Calculated properties

* InGa7Se8 (No. 156): PET-OMAD-S+D3(BJ) (machine-learned potential) elastic constant C44 14.71 GPa, Poisson's ratio (Hill average) 0.254
* BiSbSe3 (No. 160): SevenNet-l3i5+D3(BJ) (machine-learned potential) lowest optical phonon at the zone centre (negative if imaginary) 43.76 cm⁻¹
* RuCo4Ni2 (Cm), +0.8% biaxial strain in the (010) plane: LDA density of states within about 0.2 eV of the Fermi level 1.410 states/eV per atom, spin polarisation near the Fermi level -22.04 %, largest spin moment on one atom 1.440 μB
* lithium hydrosulfide (No. 54): PBEsol+D3(BJ) theoretical smallest direct gap 3.313 eV
* Hf3ZrO8 (No. 115): LDA lattice constant a 3.536 Å, lattice constant c 10.17 Å, density 9.857 g/cm³, mean distance to the nearest neighbour 2.057 Å, shortest distance from Hf to its first shell of neighbours 2.054 Å, longest distance from Hf to its first shell of neighbours 2.310 Å
* Sr2HfPbO6 (No. 123): PBEsol mean electron effective mass 0.22 m_e
* Ca2ZrHfO6 (No. 123): r2SCAN mean electron effective mass 0.53 m_e
* In2PSb (R3m): PBEsol volume 29.6 Å³/atom